Calculations on Cu₂MnSbS₄ (I4̄2m) with HISS yield a largest spin moment on one atom of 4.389 μB. With optB88-vdW, we obtain for the Hᵢ⁰ defect in ordered Hf₀.₅Ti₀.₅Si₂ (Pmma) (48-atom supercell) a density of states within about 0.4 eV of the Fermi level of 0.301 states/eV per atom. With HSE06, we obtain for the Ge_Sn defect (site 3 of 3) in PbSnS₂ (P1) (1/6 substitution) a theoretical widest gap near the Fermi level of 0.438 eV and a theoretical gap between filled and empty levels of 0.438 eV. When undoped PbSnS2 (Pnma) is measured, the optical gap is 1.05 eV. Calculations on a (010)-oriented Ba₂Zn₂PAsO surface (Cm) (thickness t = 8.1 Å) with PBEsol yield an ionization energy of 3.77 eV. Calculations on a (110)-oriented ZrAg₂In surface (P4mm) (thickness t = 4.5 Å) with MS-PBEl yield a theoretical band gap of 0.00 eV. Calculations on the P_Te defect in Cu₄TiTe₄ (I4̄2m) (1/16 substitution) with HSE06 (remark: doubtful: a missing or small moment may come from starting with too little spin, or none) yield a theoretical widest gap near the Fermi level of 1.357 eV and a theoretical gap between filled and empty levels of 0.000 eV. Calculations on a (110)-oriented Ta₅W₄Cu surface (P4/mmm) (thickness t = 4.5 Å) with PBEsol yield a density of states within about 0.2 eV of the Fermi level of 1.128 states/eV per atom. Calculations on a (101̄1)-oriented D019 Fe₃Ge surface (thickness t = 6.0 Å) with optPBE-vdW (remark: doubtful: it includes the strain energy of another functional's geometry) yield a surface energy of 2.05 J/m2. Calculations on the V_C⁰ defect (site 1 of 2) in Lu₄B₃C₄ (P2/m) (44-atom supercell) with PBEsol yield a density of states within about 0.4 eV of the Fermi level of 0.212 states/eV per atom. With PBEsol+DMFT, we obtain for Ru₂In₃Pb (Fmmm) a largest lasting moment of a d shell in the paramagnet of 0.108 μB, a largest instantaneous moment of a d shell of 1.457 μB and a mass enhancement of the quasiparticles of 1.125. With PBEsol, we obtain for a (100)-oriented Nb₄Ru₅Ir surface (P1̄) (thickness t = 8.9 Å) a surface energy of 2.64 J/m2. With r²SCAN, we obtain for ReW₂Ni₁₂ (I4/m) a volume of 11.3 Å³/atom. With HSE06, we obtain for the V_Ga⁰ defect (site 3 of 7) in Ga₇NP₂As₄ (P1) (28-atom supercell) (remark: doubtful: the cells may differ in a second way, such as a distortion that only some of them made, so their differences needn't come from the stated change) a theoretical widest gap near the Fermi level of 0.621 eV. Calculations on the Tl_Sn defect in Na₂SnBr₄ (Cmmm) (1/4 substitution) with HSE06 yield a lattice constant a of 8.440 Å, a lattice constant b of 12.27 Å, a lattice constant c of 4.383 Å, a mean distance from the doped site to its 6 nearest neighbours of 3.232 Å and a change in volume per atom of 0.871 %. Calculations on a (112̄0)-oriented ordered In₀.₇₅Ga₀.₂₅P₀.₂₅As₀.₇₅ surface (P3m1) (thickness t = 6.3 Å) with PBEsol+D3(BJ) yield a theoretical band gap of 1.04 eV. Calculations on the I_Te defect in NiIn₂Te₄ (I4̄) (1/20 substitution) with r²SCAN yield a lattice constant a of 6.122 Å, a lattice constant c of 12.48 Å and a change in volume per atom of 4.067 %. Calculations on a (100)-oriented slab of WCo₂Ni (~9 Å thick ({110} of the parent tetragonal lattice), outermost Co replaced by Fe) with GAM yield a net magnetic moment of 0.68 μB/atom. Calculations on Cd4HgSeTe4 (Cm) with PET-MAD-S 1.6 (machine-learned potential) yield a formation energy of -0.53 eV/atom. With MACE-MPA-0 (machine-learned potential), we obtain for Zn substituting for Pt in L10 NiPt (P4/mmm) (1 in 16) a substitution energy of -0.58 eV. With HSE06, we obtain for ordered MgGeP₀.₅Sb₀.₅As (C2) a volume of 25.4 Å³/atom. Calculations on a (001)-oriented YAgSe₂ surface (P2₁2₁2₁) (thickness t = 20.4 Å) with HSE06 yield an electron affinity of 4.26 eV. With HSE06, we obtain for MgV₄S₈ (F4̄3m) a largest spin moment on one atom of 1.558 μB. Calculations on HfMn₅O₆ (P6̄) with SOGGA11 (remark: not the ground state) yield a net magnetic moment of 1.92 μB/atom. Calculations on a (010)-oriented slab of CaAgGe₂ (around 8 Å in thickness, indices relative to the ordered structure's axes, outermost Ag exchanged for Cd) with HSE06 (remark: doubtful: the k-mesh, or the interpolation on it, may be too coarse) yield a work function of 3.95 eV. Calculations on NaZnAsO4 (I-4) with PBEsol (remark: doubtful) yield a hole mass (harmonic mean over directions) of 2.962 m_e. Calculations on TiPdNiAl (F4̄3m) with r²SCAN yield a density of states within about 0.4 eV of the Fermi level of 0.729 states/eV per atom. With PBEsol, we obtain for Nd substituting for La in LaPtGe3 (I4mm) (1 in 5) a density of states within about 0.4 eV of the Fermi level of 0.504 states/eV per atom, a spin polarisation near the Fermi level of 42.27 %, a net spin moment of the cell of 3.303 μB and a largest spin moment on one atom of 3.370 μB. With r²SCAN, we obtain for a (101̄0)-oriented RuZn₂Si surface (P6₃/mmc) (thickness t = 3.4 Å) a mean distance to the nearest neighbour of 2.342 Å, a distance between the film's outermost nuclei of 2.929 Å and a shortest distance between two atoms of 2.185 Å. Calculations on the Sn_In defect (11-fold site) in Cu₂In₃ (P3̄m1) (1/18 substitution) with N12 yield a density of states within about 0.4 eV of the Fermi level of 0.338 states/eV per atom. Calculations on the V_Ga⁰ defect (site 2 of 2) in In₂Ga₂Al₃P₇ (R3m) (42-atom supercell) with PBEsol (remark: doubtful: the moment doesn't fit the electron count, so bands are partly filled on this k-mesh) yield a net spin moment of the cell of 1.455 μB and a largest spin moment on one atom of 0.222 μB. With HSE06, we obtain for the (010) surface of NbWMo4 (Cmm2) (8.9 Å film) a density of states within about 0.2 eV of the Fermi level of 0.628 states/eV per atom. Calculations on SrPb₂V₂O₈ (R3̄m) with PBEsol yield a mean electron effective mass of 1.05 m_e.